Computed values

* bare ruthenium(0001), reaction [C2F3O2]* + HfCp(NMe2)3 → NMe2* + [C2F3O2]Hf(C5H5)(NMe2)2* (HfCp(NMe2)3 = (cyclopentadienyl)tris(dimethylamido)hafnium) at a full inhibitor layer of CF3COOH (bound by CF3COOH → C2O2F3* + ½ H2; 6.3 per nm²), 1.57 nm² cell: r2SCAN+rVV10 (remark: not checked against measurements; a surface atom is drawn up, over an unknown barrier; from a constrained structure, not a true saddle; the adsorbed precursor is ionized, so this holds only at about one per cell) activation barrier relative to the adsorbed state 7.98 eV
* ferroelectric NbLiO3 in R3c, silicon-for-lithium substitution (Si_{Li}): r2SCAN with HSE06 band edges + a polaron self-interaction correction (remark: such peaks were too low in GaN) free-to-bound emission peak (radiative hole capture, initial q = +2) 3.66 eV
* In-Ga-Zn oxide (amorphous, 2:1:2 metal atomic ratio), In atom (bonded to 6 O; 2.73 Å from the defect) at interstitial H (charge +1; as a hydroxyl; nearest metals In at 2.6 Å, Zn at 2.7 Å, In at 2.7 Å, In at 2.7 Å and In at 2.8 Å): HSE06 on r2SCAN geometries (remark: such values missed their lab check, which had only other elements; a learned potential made the glass) ¹¹⁵In quadrupole coupling C_Q (eQV_zz/h) -147 MHz
* β-Si3N4 in P63/m, As on N's site, on the 6h site with 3 Si neighbours at a mean 1.74 Å, in the growth that favours it most, with chemical potentials relative to the elements of -0.09 eV for As and -2.11 eV for N: r2SCAN with HSE06 band edges (remark: not converged with the cell's size; not checked against measurements) formation energy E_f of the defect with charge +2 for a Fermi level at the top of the valence band 2.08 eV, formation energy E_f of the defect with charge +1 for a Fermi level at the top of the valence band 3.13 eV, formation energy E_f of the defect with charge 0 for a Fermi level at the top of the valence band 4.13 eV, formation energy E_f of the defect with charge -1 for a Fermi level at the top of the valence band 9.31 eV, formation energy E_f of the defect with charge -2 for a Fermi level at the top of the valence band 14.15 eV, defect formation enthalpy with the Fermi energy at midgap 4.13 eV
* O vacancy near the interface of m-HfO2(001) on a-SiO2, 2.2 Å into the amorphous SiO2 from interface 1, total charge 0, reaction: Si-Si + H2O → Si-OH + H-Si: DFT-HSE06 (remark: one path at one site in one model; a route with other bond changes is lower; an end point may not be fully relaxed; not checked against measurements) ΔETS vs. neutral site + H2O(g) 1.54 eV
* aqueous [MoO2(H2PO4)(OH)(H2O)2] complex, distorted octahedral, singlet, ligand bound by 1 phosphoryl O, protonated at phosphoryl O ×2; ligand, in any protonation state: phosphate: B3LYP-D4/C-PCM with no outer waters maximum harmonic frequency ω_max 3796 cm⁻¹
* Si(100)-(2×1), with one H on each dimer atom, C atom (in C7H7O; bonded to H and 2 C; one of 5 alike) of reacted benzaldehyde (turned into C7H7O (with H from the slab, on Si)), coverage 0.85 per nm²: r2SCAN ΔSCF on r2SCAN+rVV10 geometries (remark: its lab check passed, but had no case like this; other products may be lower) carbon 1s ionisation energy referred to the adsorbate-free surface's vacuum level after calibration against a single measured line 289.10 eV
* 4H-SiC in P63mc, Sc on C's site, 4H polytype, hexagonal (h) C site, charge +1, Sc relaxed off the site, like an interstitial beside a vacancy: DFT-HSE06 (remark: from a small supercell, whose images affect the defect strongly) distance r(Sc–C) to the 2 nearest C atoms adjacent to Sc or to its site before relaxation 2.18 Å, k_stretch(Sc–C) for the 2 nearest C neighbouring Sc or its starting site 8.1 eV/Å², minimum scandium–silicon separation within the combined coordination environment of Sc and its starting site 2.24 Å, k_stretch(Sc–Si) for the Si closest to Sc among those adjacent to it or to its initial site 17.1 eV/Å², d(Sc–Si) for the 2nd–3rd closest Si neighboring Sc or its starting site 2.35 Å, Sc–Si stretching force constant for the 2nd to 3rd nearest Si atoms among the neighbors of Sc and of its initial site 13.3 eV/Å²
* a-SiO2 with an OH site density of 4.1 sites/nm², reaction [CHO2]* + HfCl4 → Cl* + [CHO2]HfCl3 at a full inhibitor layer of HCOOH (bound by HCOOH + OH* → CHO2* + H2O; 4.1 per nm²), less one molecule per cell,, 1.45 nm² cell: rev-vdW-DF2//r2SCAN+rVV10 (remark: not checked against measurements; an unconfirmed saddle; one patch of a glass that a learned potential made; the slab has a lower form) transition-state energy relative to the separated reactants -0.15 eV, activation barrier relative to the adsorbed state 0.74 eV
* gas-phase dissociative electron attachment e⁻ + Mo(iPrCp)H → MoH + iPrCp⁻: r2SCAN-D4//ωB97X-D3(BJ) (remark: not checked against measurements; a ground state's spin is unsure) thermochemical threshold Eth(0 K) 1.14 eV
* 2H-WS2 (space group P63/mmc) with V replacing 4.17% of the W atoms (7.7×10²⁰ cm⁻³), bulk layered crystal, periodic array of neutral dopants, at the undoped r2SCAN+rVV10 lattice, no spin-orbit coupling: TASK on r2SCAN+rVV10 geometries (remark: not checked against measurements) Fermi level position below the valence band maximum of the undoped host at the same hole concentration with a jellium background 0.440 eV
* hydroxylated (-111) surface of monoclinic HfO2 with 2.3 terminal OH/nm² and 2.3 bridging OH/nm², band of the O-H stretch of hydrogen-bonded OH bonded to two Hf (one mode per cell) at the reacting site after the step O-H* + HfBr4 → O-HfBr3* + HBr, 1.3 nm² cell: DFT-PBEsol (remark: not checked against measurements; the product may have lower forms) out-of-plane IR intensity per cell 31 km/mol
* Rh(CO)3(ads) → Rh(CO)2(ads) + CO(ads) on Rh(111): harmonic transition-state theory on optB88-vdW//rev-vdW-DF2 (remark: the same calculation in rev-vdW-DF2 missed its lab check on barriers) log10(kf/s⁻¹) at 200 °C 10.9, log10(kf/s⁻¹) at 300 °C 11.3, log10(kf/s⁻¹) at 400 °C 11.6, log10 of the reverse rate constant in s⁻¹ at 300 °C, per site at unit coverages 9.8
* wurtzite-structure AlN containing 8.33 at.% magnesium and 8.33 at.% zirconium relative to total cations, (0001) film at +1% biaxial strain, one quasi-random Al40Mg4Zr4N48 cell, single domain: DFT-r2SCAN (remark: not checked against measurements) stiffness tensor element c11 338 GPa, stiffness tensor element c12 127 GPa, stiffness tensor element c13 112 GPa, stiffness tensor element c33 277 GPa, stiffness tensor element c44 113 GPa
* cadmium-doped HfO2 in the polar Pca2_1 phase, Cd on 3.12% of cation sites with compensating V_O on 1.56% of O sites, stress-free, one quasi-random Hf31CdO63 cell: DFT (LDA) (remark: not checked against measurements) mean electronic dielectric constant 5.14
* ZnGaInO4 in P2/m, osmium-for-gallium substitution (Os_{Ga}), with its cations ordered, net spin 2 μB at charge +3 and 1 μB at charge +2: DFT-r2SCAN (remark: such values missed their lab check) reorganization energy in charge state +3, from the optimized geometry of charge state +2 0.82 eV, S (q = +3, from the q = +2 geometry) 24, effective mode energy in charge state +3, one-dimensional +3/+2 configuration coordinate 28 meV, reorganization energy in charge state +2, from the optimized geometry of charge state +3 0.84 eV, S (q = +2, from the q = +3 geometry) 24, effective mode energy in charge state +2, one-dimensional +3/+2 configuration coordinate 29 meV
* perovskite phase of CaTiO3, (111) film clamped to the lattice of SrRuO3, space group Pc, pseudocubic axes a ≤ b ≤ c: r2SCAN+rVV10 (remark: not checked against measurements) mean polar off-centring of titanium along the a axis 0.049 Å, average polar displacement of Ti along b 0.049 Å, mean polar displacement Δ_Ti along c 0.094 Å
* amorphous In-Ga-Zn oxide (In:Ga:Zn = 3:1:2), In atom (bonded to 5 O and 1 H; to 6 O without the defect; 2.08 Å from the defect) at an O vacancy holding one H (charge -1; as H on metal; the missing O was bonded to 3 In and 1 Zn; nearest metals In at 1.7 Å, In at 2.1 Å, In at 2.5 Å, In at 2.7 Å and Zn at 3.7 Å): DFT-r2SCAN (remark: not checked against measurements; a learned potential made the glass; it may ionize in a larger cell; metals trap two of the electrons, and in HSE06 such forms are almost never as stable as charge +1; without the cell's charged background, about 0.2 eV higher per unit of positive charge; with the core hole its sign may differ) initial-state In 1s binding energy relative to the average for indium in the defect-free film -0.13 eV, defect-induced initial-state shift in the In 1s binding energy of the same atom 0.25 eV
* In-Ga-Zn oxide (amorphous, 2:1:1 metal atomic ratio), O atom (neighbours Zn at 1.92 Å (which has 3 O), In at 2.10 Å (5 O), In at 2.12 Å (6 O); 2.68 Å from the defect) at interstitial H (charge -1; as H on metal; nearest metals Zn at 1.7 Å, Zn at 1.7 Å, In at 2.5 Å, Ga at 3.0 Å and Zn at 3.2 Å): LAK ΔSCF on r2SCAN geometries (remark: not checked against measurements; a learned potential made the glass; usually not the lowest form at this charge; without the cell's charged background, about 0.2 eV higher per unit of positive charge) core-electron binding energy shift ΔCEBE of O 1s from the O mean in the defect-free film -0.68 eV
* Rh on Ta's site in amorphous Ta36Si14N50, mean over sites: DFT-r2SCAN (remark: not checked against measurements; a learned potential made the glass; only 1 site gave a value; sites were chosen for an easy hop of the host's atom) barrier to jump into a neighbouring Ta vacancy 1.56 eV
* OH adsorbed on a bare RuAl(110) slab, coverage 1.00 per nm², intact: rev-vdW-DF2 shortest interfacial O-Al bond, adsorbate O to substrate Al 1.84 Å
* the reaction CH3CH2CHC* → CH3CHCHC* + H* on Co(0001): optB88-vdW//rev-vdW-DF2 (remark: the same calculation in rev-vdW-DF2 missed its lab check) forward barrier Ea,fwd, referenced to the adsorbed reactant 0.88 eV
* slab model of the tetragonal ZrO2 (110) surface (P42/nmc, free-standing, 6 cation layers), indexed on a 3.6 × 3.6 × 5.2 Å cell, with 1 HCl taken up on each face per 26 Å² cell: r2SCAN+rVV10 (remark: not checked against measurements; the film left that phase as it relaxed, and what it became depends on the search) average bond length of 2-fold coordinated surface Cl 2.63 Å, mean Bader charge of 2-coordinate chlorine at the surface -0.66 e, average bond length of 2-fold coordinated surface O 1.98 Å, mean Bader charge of 2-coordinate oxygen at the surface -1.22 e, average bond length of 3-fold coordinated surface O 2.10 Å, mean Bader charge of 3-coordinate oxygen at the surface -1.31 e
* tetragonal perovskite TiPbO3, molybdenum-for-lead substitution (Mo_{Pb}): DFT-r2SCAN QTAIM charge of the Mo atom with the defect in the +4 charge state 2.80 e, QTAIM charge of the Mo atom with the defect in the +3 charge state 2.47 e, QTAIM charge of the Mo atom with the defect in the +2 charge state 2.27 e
* aqueous conversion of [Ni(OH)(H2O)5]²⁺ (octahedral, quartet) to [Ni(OH)(H2O)5]²⁺ (octahedral, doublet): LC-ωPBE-D3(BJ)/SMD//B3LYP-D4 with no outer waters (remark: not checked against measurements; a ligand is largely a radical, so the oxidation state is only formal) standard Gibbs energy difference (products − reactants) at 25 °C 15.0 kJ/mol
* Al2Li3 in R-3m, r2SCAN structure: HSE06 + Boltzmann transport with a constant mean free path (remark: not checked against measurements) orbital contribution to the transverse MR ratio (3-axis avg., B·λ = 100 T·nm) 0.93 %, orbital contribution to the transverse MR ratio (3-axis avg., B·λ = 1000 T·nm) 18 %, ordinary (orbital) longitudinal magnetoresistance averaged over three axes at a field–mean-free-path product of 100 T nm 0.37 %, ordinary (orbital) longitudinal magnetoresistance averaged over three axes at a field–mean-free-path product of 1000 T nm 13 %
* PtBaAs2 in Cmcm, r2SCAN structure, axes c < a < b: PBEsol + Boltzmann transport with a constant relaxation time (remark: the same calculation in r2SCAN missed its lab check on Hall coefficients for a constant mean free path; so anisotropic that a polycrystal's value can lie far from the mean) 295 K ordinary Hall coeff. (low field, B along a, − for electrons, + for holes) -4.40 ×10⁻¹⁰ m³/C, ordinary Hall effect (OHE) coefficient in a weak b-axis magnetic field at 295 K (negative for electrons) 0.477 ×10⁻¹⁰ m³/C, low-field ordinary Hall coefficient RH at 295 K for B ∥ c 6.17 ×10⁻¹⁰ m³/C, direction-averaged initial slope dρ_H/dB of the ordinary Hall resistivity at 295 K (negative if electron-like) 0.749 ×10⁻¹⁰ m³/C
* Si–N bond cleavage by aqueous NH2O⁻ in the silicon nitride cluster model SiF3-NHSiH3, 3 further explicit waters, etchant at 1 mol/L, associative path: ωB97M-V/C-PCM//B3LYP-D4 (remark: this method missed its lab check; no saddle was found, so a constrained structure stands in for it) G_rel of the 6th TS (Si–N bond scission, T = 25 °C, zero at separated reactants) -80.5 kJ/mol
* ordered Hf0.5Zr0.5O2 in Pc, titanium-for-hafnium substitution (Ti_{Hf}), an ordered alloy, in its lowest form at each charge: DD-r2SCAN (remark: the supercell may bias an open shell's anisotropy; not checked against measurements) lowest eigenvalue of the elastic dipole tensor in charge state -2, with the Fermi level at the VBM (positive for lattice expansion) 0.7 eV, intermediate principal value of the elastic dipole tensor (positive = expansive) for charge state -2, Fermi level at the VBM 8.1 eV, most positive principal value of the elastic dipole tensor for charge state -2, Fermi level pinned at the VBM (positive for an expansive defect) 10.0 eV
* gaseous GaHEt2, name: diethylhydridogallium: ωB97M-V//ωB97X-D3(BJ) (remark: not checked against measurements) first adiabatic ionization energy 8.30 eV
* gas-phase dissociative ionization e⁻ + SnMe2(NH2)2 → SnMe2(NH2) + NH2⁺ + 2 e⁻: B2GP-PLYP-D3(BJ)//ωB97X-D3(BJ) (remark: not checked against measurements) thermochemical threshold Eth(0 K) 14.26 eV
* zinc blende InP in F-43m, tungsten-for-indium substitution (W_{In}): DFT-HSE06 shortest W–P separation, defect charge 0 2.37 Å, displacement of W from the lattice site in charge state 0 0.02 Å